formula & symmetry & theory & mean high-frequency relative permittivity & directionally averaged long-wavelength refractive index & optical anisotropy Δn (n$_e$ − n$_o$) \\
\hline
KIBr$_2$ & R-3m, No. 166 & r2SCAN meta-GGA & 3.604 & 1.898 & 0.645 \\